Computed values

Ba7Al3O2 [No. 65]; DFT-PBEsol; elastic Debye temperature 182.7 K